DFT results

Crystal; Symmetry; Case; Method; Remark; Result
CoNiGeSi3; -; (11-20) thin film, t ≈ 8 Å, outermost Co atoms replaced with Pd; DFT (LDA); -; density of states within about 0.2 eV of the Fermi level 0.253 states/eV per atom
CrNbS4; Cm; sheet, 1 layer; PBE+D3(BJ); -; "density of states within about 0.2 eV of the Fermi level 0.397 states/eV per atom; spin polarisation near the Fermi level -64.43 %; largest spin moment on one atom 0.809 μB"
InGaNAs; P3m1; -; PBE+D3(BJ); -; density of states within about 0.2 eV of the Fermi level 0.116 states/eV per atom
hcp nickel; P63/mmc; (0001) face, film thickness 6.1 Å; DFT (PBE); -; "density of states within about 0.2 eV of the Fermi level 2.139 states/eV per atom; spin polarisation near the Fermi level -84.13 %; largest spin moment on one atom 0.675 μB"
PdTa2S3Se3; Cm; sheet, 2 layers; DFT (LDA); -; density of states within about 0.2 eV of the Fermi level 0.151 states/eV per atom
C49 titanium disilicide; -; (001) face, film thickness 8.9 Å; DFT (PBEsol); -; density of states within about 0.2 eV of the Fermi level 0.348 states/eV per atom
WMo2N3; P-6m2; (11-20) surface, 5.7 Å film; DFT (PBEsol); -; density of states within about 0.2 eV of the Fermi level 0.420 states/eV per atom
Sr2Pt2Cd; Immm; (100) face, film thickness 4.5 Å; DFT (PBE); doubtful; density of states within about 0.2 eV of the Fermi level 0.301 states/eV per atom
tetragonal Ba122; I4/mmm; -; PW91; doubtful; density of states within about 0.2 eV of the Fermi level 0.667 states/eV per atom
rhombohedral bismuth; R-3m; (11-20) face, film thickness 13.7 Å; optB88-vdW; -; density of states within about 0.2 eV of the Fermi level 0.258 states/eV per atom
Hf2ZrCN2; Imm2; (010) face, film thickness 4.6 Å; DFT (PBE); -; density of states within about 0.2 eV of the Fermi level 0.478 states/eV per atom
rock salt zirconium nitride; Fm-3m; (110) face, film thickness 8.0 Å; DFT (LDA); -; density of states within about 0.2 eV of the Fermi level 0.525 states/eV per atom
3R-TaS2; R3m; sheet, 2 layers; DFT (LDA); -; density of states within about 0.2 eV of the Fermi level 0.742 states/eV per atom
TaW; Cmmm; (010) face, film thickness 4.6 Å; DFT (PBE); -; density of states within about 0.2 eV of the Fermi level 1.298 states/eV per atom
Y2C electride; R-3m; (11-20) surface, 5.4 Å film; DFT (PBE); -; density of states within about 0.2 eV of the Fermi level 1.212 states/eV per atom
Hf2Ti2NbN5; Imm2; (010) face, film thickness 6.6 Å; DFT (PBE); -; density of states within about 0.2 eV of the Fermi level 0.421 states/eV per atom
Pt3Te2; I4/mmm; atomically thin sheet, 4-layer; DFT (PBE); doubtful; density of states within about 0.2 eV of the Fermi level 0.435 states/eV per atom
Cu (copper); -; -; DFT (LDA); -; "density of states within about 0.2 eV of the Fermi level 0.287 states/eV per atom; mean Fermi velocity 11.19 10⁵ m/s"
TiNiSi2; Pmn21; (100) face, film thickness 3.8 Å; r2SCAN+rVV10; -; density of states within about 0.2 eV of the Fermi level 0.522 states/eV per atom
cubic lanthanum dihydride; -; (110) face, film thickness 5.9 Å; DFT (PBEsol); -; density of states within about 0.2 eV of the Fermi level 0.391 states/eV per atom
HfMo; Cmmm; (010) surface, 9.8 Å film; rev-vdW-DF2; -; density of states within about 0.2 eV of the Fermi level 1.121 states/eV per atom
TaSnS2; P63/mmc; -; DFT (PBEsol); -; density of states within about 0.2 eV of the Fermi level 0.295 states/eV per atom
NbW2Mo; Imm2; (010) face, film thickness 6.8 Å; DFT (PBEsol); -; density of states within about 0.2 eV of the Fermi level 0.998 states/eV per atom
Cu3Au-type PdCu3; -; (111) face, film thickness 10.6 Å; DFT (PBE); doubtful; density of states within about 0.2 eV of the Fermi level 0.298 states/eV per atom